Calculated properties

## B1 PbS
HSE06, on the structure from r2SCAN+rVV10 results
ion-clamped dielectric constant from the HSE06 hybrid functional: 13.30
lab value: electronic permittivity 17.2 (cubic)

## (110)-oriented HfTiO4 surface (space group P2/c, #13)
r2SCAN results
γ_surf: 1.4 J m⁻²

## (010)-oriented CsVO3 surface (space group Pbcm, #57)
r2SCAN results
ionization energy: 6.2 eV

## Cd4SiAs4 (space group I41/amd, #141)
HSE06 results
calculated electronic band gap: 0.9 eV

## ScAl2MoO6 (space group P-3m1, #164)
r2SCAN+U results
modulus of elasticity in shear: 101 GPa
E: 261 GPa

## (212)-oriented PdAgAu2 surface (space group P4/mmm, #123)
r2SCAN results
workfunction: 4.8 eV

## (001)-oriented Mo2O surface (space group I41/amd, #141)
r2SCAN results
workfunction: 3.7 eV

## La3Au3Sb4 (space group I-43d, #220), temperature: 600, bands: hse06, carriers: holes, doping: 19
AMSET without the carriers' screening of phonons (r2SCAN's bands fitted to HSE06's, with spin-orbit coupling) results
AMSET-calculated hole mobility μh at 600 K: 40 cm²/Vs
AMSET hole mobility along the second-best axis at 600 K: 40 cm²/Vs
relative contribution of polar optical phonons to hole scattering in the pure crystal at 600 K: 93 %
polar optical phonon scattering rate of holes in the pure crystal at 600 K: 36.4 per ps
hole mobility at p = 10¹⁹ cm⁻³ and 600 K (AMSET): 34 cm²/Vs
AMSET electrical conductivity at 600 K for a hole concentration of 10¹⁹ cm⁻³: 54 S/cm

## MgFe2F6 (space group Pnnm, #58), temperature: 300
Boltzmann equation in r2SCAN+U results
remark: without scattering by spins
r2SCAN+U BTE lattice thermal conductivity κ_lat at 300 K, averaged over x, y and z: 3.72 W/(m·K)
smallest eigenvalue of the κ_lat tensor (r2SCAN+U, T = 300 K): 1.41 W/(m·K)
lattice thermal conductivity anisotropy κ_max/κ_min at 300 K (r2SCAN+U): 5

## (10-1)-oriented GaAlS3 surface (space group Cc, #9)
r2SCAN results
γ_surf: 0.6 J m⁻²

## ReTe2 (space group P-1)
r2SCAN+rVV10 results
lattice thermal conductivity κa at 300 K from r2SCAN BTE calculations: 22.66 W/(m·K)
b-axis lattice thermal conductivity at 300 K from the Boltzmann transport equation with r2SCAN: 20.57 W/(m·K)
lattice contribution to the c-axis thermal conductivity at 300 K from Boltzmann transport theory at the r2SCAN level: 3.90 W/(m·K)
phonon mean free path at 50% cumulative lattice thermal conductivity at 300 K (BTE, r2SCAN): 128.3 nm
r2SCAN-BTE orientationally averaged lattice thermal conductivity at 300 K in the isotopically pure limit: 15.60 W/(m·K)
four-phonon scattering fraction for heat-carrying modes at 300 K from the Boltzmann transport equation with r2SCAN: 2.0 %

## NaCaIn4N4 (space group P2/m, #10)
r2SCAN+rVV10 results
calculated electronic band gap: 0.0 eV